Computed values

Formula	Case	Functional	Remark	C_Q(¹⁷O) [MHz]
low-density amorphous structure of InGaZnO₄ at 5.53 grams per cubic centimetre	O atom (bonded to 1 In, 1 Ga and 2 Zn at 1.91 to 2.09 Å), defect-free, quenched sample 4	LAK on r²SCAN geometries	such values missed their lab check; a learned potential made the glass	2.15